| compound | space group | case | method | remark | result |
|---|---|---|---|---|---|
| InGaZnO4 | P2/m | Ga on Zn's site next to a vacancy of Zn, Ga and Zn ordered in rows, charge 0, spin 1/2, about Cs symmetry, nucleus: In with 6 O at 2.13 to 2.24 Å, 2.22 Å from the atom with the most spin, mean of 2 alike | HSE06 | this charge is never the stable one; the isotropic part lacks core polarization | smallest-magnitude principal value of the ¹¹⁵In hyperfine tensor -166 MHz; intermediate-magnitude principal value of the ¹¹⁵In hyperfine tensor -169 MHz; largest-magnitude principal component of the indium-115 hyperfine interaction -170 MHz |
| gaseous InMe3(SMe2) | - | name: (dimethyl sulfide)trimethylindium | B2GP-PLYP-D3(BJ)//ωB97X-D3(BJ) | not checked against measurements | vertical ionization energy 8.35 eV; adiabatic ionization energy 7.32 eV |
| Zr-O bond-breaking reaction in wet etching of Zr silicate by aqueous HF (cluster model Zr(OH)3-OSi(OH)3) | - | 3 additional explicit H₂O, etchant at 1 mol L⁻¹, path starting with binding of the new group at the metal center | ωB97M-V/SMD//B3LYP-D4 | this method missed its lab check; includes the metal's uptake of water; the metal may hold too few waters; forms with a further bridge, which can be much lower, were left out | electronic energy of the product complex relative to the isolated reactants -134.4 kJ mol⁻¹ |
| Mo deposition on an Mo(110) substrate by thermal ALD with sequential exposures to MoF5 and then N2H4 | - | doses: 10 Pa for 2 s then 100 Pa for 10 s, with 5 s purges | a mean-field microkinetic model on optB88-vdW//rev-vdW-DF2 (worse than guessing on published processes) | this model missed its lab check; saturation is unsure, as dense layers rebuild the surface; no growth of Mo, with solid MoN favoured; that may be false, as this functional puts deposition too far uphill; a gap in growth may be false, as a full layer can jam in the model | net number of Mo atoms deposited per unit area per cycle at 200 °C 0.00 atoms/nm²; net number of Mo atoms deposited per unit area per cycle at 300 °C 0.00 atoms/nm²; net number of Mo atoms deposited per unit area per cycle at 400 °C 0.00 atoms/nm² |
| Al/Co-terminated CoAl(110) with one Co atom 4.1 Å below the surface replaced by In | - | - | r²SCAN+rVV10 on rescaled rev-vdW-DF2 geometries | the same calculation in rev-vdW-DF2 missed its lab check on pure metals; the slab may have a lower magnetic state | substitutional formation energy E_f (μ_In from gaseous InH3 minus 3/2 H2, μ_Co from ferromagnetic solid Co) 1.69 eV |
| amorphous In-Ga-Zn-O (In:Ga:Zn = 3:1:2) | - | O atom (bonded to 3 In; to 4 In without the defect; 2.84 Å from the defect) at an O vacancy (charge +2; the missing O was bonded to 3 In and 1 Zn; nearest metals In at 2.4 Å, In at 2.5 Å, In at 2.6 Å, Zn at 2.8 Å and In at 3.5 Å) | HSE06 on r²SCAN geometries | such values missed their lab check; a learned potential made the glass | oxygen-17 quadrupolar coupling C_Q 3.15 MHz |
| a-Al2O3 on a-InGaZnO4 | - | In atom (bonded to 4 O at 2.06 to 2.12 Å; 2.5 Å from the defect's centre; 0.4 Å into the amorphous Al2O3 from the interface) at an O vacancy (charge +2; 2.0 Å into the amorphous Al2O3 from the interface) in a stack | HSE06 ΔSCF | atoms' shifts narrowly missed their lab check; one small model of the interface; includes a wider rearrangement of the stack; the band offset between the layers probably has the wrong sign; not converged with the cell's size | In 3d core-level shift with respect to the mean binding energy in the interior of a-InGaZnO4 without the defect 0.69 eV |
| hexagonal La2O3 | P-3m1 | Zr on La's site, net spin 1 μB at charge 0 and 0 μB at charge -1 | HISS | - | ΔQ (0/-1) 2.62 amu^½ Å; largest shift in atomic position between the relaxed 0 and -1 charge states 0.10 Å |